Benchmark for orthorhombic CeFeO3

### Density
| source | value | notes |
|---|---|---|
| HSE | 6.76 g/cm³ | calculated |
| r²SCAN+U | 6.77 g/cm³ | calculated |
| GGA-PBE | 6.76 g/cm³ | calculated |
| r²SCANh | 6.79 g/cm³ | calculated |
| r²SCAN | 6.8 g/cm³ | calculated |
| lab | 6.827 g/cm³ | perovskite, from unit-cell volume |